First-principles data

formula  symmetry  system  method  remark  result
(001)-oriented polar orthorhombic ZrO$_2$ (space group Pca2_1) between short-circuited (110)-oriented tungsten electrodes  -  8 cation planes thick, bcc W strained to fit the film, abrupt single-domain model, polarization counted from cubic fluorite, with 1/2 F added for each outermost cation at its top interface, polarized away from the top interface, at the interface that the polarization points away from  r2SCAN+rVV10  not checked against measurements  N$_{contacts}$/A for Zr(film)–W(electrode) 23.8 per nm²; minimum Zr(film)–W(electrode) interatomic distance d$_{min}$ 3.16 angstrom; mean contact distance between the film's zirconium and the electrode's tungsten atoms 3.61 angstrom
cubic O$_3$Y$_2$  -  defect pair of a Ge substitutional on Y and a N substitutional on O, charge +1, C1 symmetry, local vibrational mode: the highest of 4  r2SCAN meta-GGA  -  mode kinetic energy fraction on the defect N 0.35; fraction of the mode's kinetic energy on one O atom 3.03 Å from the defect N atom 0.33; fraction of the mode's kinetic energy on one O atom 2.85 Å from the defect N atom 0.21; squared amplitude of the normalized mass-weighted eigenvector on a Ge atom 1.86 Å from the defect N 0.03; angle between ⟨111⟩ and the displacement of the defect N atom 8 °
α-cristobalite SiO2(101) with 4.9 single silanols per nm²  -  band of the C-C stretch of CH bonded to two C and Ru (the lower in wavenumber of 2 such; one mode per cell) at the reacting site before the step O-Ru(C5H5)* + H2O + H2O → O-Ru(OH)* + CpH + H2O (earlier: RuCp2 binds at O-H and loses Cp as CpH), 1.6 nm² cell  rev-vdW-DF2  such values missed their lab check in r2SCAN+rVV10  harm. freq. 1095 cm⁻¹
the reaction AlCl2I* → AlCl2* + I* on Al-terminated NiAl(100)  -  -  optB88-vdW//rev-vdW-DF2  the same calculation in rev-vdW-DF2 missed its lab check  barrier height from the adsorbed reactant to the transition state 0.17 eV; transition-state energy referenced to the vapour-phase reactant -2.80 eV
AlOs  Pm$\bar{3}$m, no. 221  diffusion of interstitial I, resting state: I_Al + kicked-out Al  r2SCAN+rVV10 on rescaled r2SCAN geometries  not checked against measurements; the lowest interstitial has a host atom off its site, which may take a high barrier to reach; the small cell strains the interstitial, raising its energy; the small cell strains the saddle, raising its energy; reaching this path from the most stable site may cost more  migration energy for three-dimensional diffusion excluding zero-point energy 1.24 eV; E$_m$ for 3D diffusion (incl. r2SCAN ZPE) 1.24 eV
3C-SiC (F-43m) with Pb on 6.25% of the Si sites (3.0×10²¹ cm⁻³)  -  periodic array of neutral dopants, at the undoped r2SCAN lattice, site symmetry -43m  r2SCAN meta-GGA  not checked against measurements  average bond length around Pb 2.143 angstrom; off-site displacement of the lead atom 0.00 angstrom; mean nearest-neighbour distance at the substitution site in the pristine host 1.887 angstrom
amorphous multicomponent oxide with In, Ga and Zn cations in a mole ratio of 1:2:1  -  O atom (bonded to 3 Ga; 3.92 Å from the defect) at an O vacancy holding one H (charge -1; as H on metal; the missing O was bonded to 1 In and 2 Ga; nearest metals Ga at 1.9 Å, Ga at 1.9 Å, Zn at 3.0 Å, Ga at 3.1 Å and Ga at 3.2 Å)  HSE06 on r2SCAN geometries  such values missed their lab check; a learned potential made the glass; it may ionize in a larger cell; metals trap two of the electrons, and in HSE06 such forms are almost never as stable as charge +1; includes a lasting rearrangement of the glass  ¹⁷O QCC (C_Q) 5.12 MHz
HfO$_4$Zr  Pc, no. 7  defect pair of a Ta substitutional on Hf and an Y substitutional on Zr, ordered alloy, lowest-energy configuration for each charge state  DD-r2SCAN  the supercell may bias an open shell's anisotropy; not checked against measurements  strain derivative of the defect formation energy, dE_f/dε, for biaxial tension in the (001) plane, q = -1, E$_F$ at the VBM -84 meV/%; formation energy strain slope, uniaxial tension ∥ [100], q = -1, E$_F$ − E$_{VBM}$ = 0 13 meV/%